Simulation summary

PET-OMat-S (machine-learned potential) gives Co4RuSi10 [C2/m, #12] (-0.75% uniaxial strain along [010]) an atomic volume of 13.2 A^3/atom.
r²SCAN gives MgAuP [P-62m] (on the lattice of MgAgP) a density of states N(E) averaged over approximately EF ± 0.2 eV of 0.103 states/eV per atom.
rev-vdW-DF2 predicts that PbCdSSe [R3m] (+3% biaxial strain in the (0001) plane) has a directionally averaged hole effective mass (harmonic mean) of 0.551 m0, a strain energy Es of 12.27 meV atom⁻¹ and a mean in-plane stress σ∥ (positive = tensile) of 2.659 GPa.
r²SCAN predicts that RuMo [P-6m2, #187] (at 7.5 GPa) has a wavenumber of the lowest-lying optical phonon at the Brillouin zone centre (negative if imaginary) of 132.5 cm^-1.
PET-OMat-S (machine-learned potential) gives ditungsten nitride (W2N) [P-31m, #162] an atomic volume of 12.5 A^3/atom.
Tersoff (force field) predicts that Ge3Si [P3m1, #156] (+5.4% shear strain between [1-100] and [0001]) has a wavenumber of the lowest-lying optical phonon at the Brillouin zone centre (negative if imaginary) of 114.9 cm^-1.
WC gives LiSbO2 [P3m1, #156] (at 4 GPa) a theoretical E_gap of 0.70 eV.
PBE predicts that CuAu-I ordered GaInAs2 [P-4m2, #115] (+1.5% biaxial strain in the (001) plane) has a wavenumber of the lowest-lying optical phonon at the Brillouin zone centre (negative if imaginary) of 61.12 cm^-1.
PET-MAD-S 1.6 (machine-learned potential) predicts that Ca4GaSb [R-3m] has an elastic modulus C44 of 22.06 GPa.
AM05 gives Ca3Pb [Pm-3m] (remark: doubtful) a density of states N(E) averaged over approximately EF ± 0.2 eV of 0.293 states/eV per atom.
PBEsol predicts that GaAlSc2O6 [R3, #146] (+2.4% biaxial strain in the (0001) plane) has an atomic volume of 10.5 A^3/atom.
LDA gives gamma-TiCu [P4/nmm] a DOS at the Fermi level of 0.607 states/eV per atom and a Fermi-surface average of vF of 3.811 10⁵ m/s.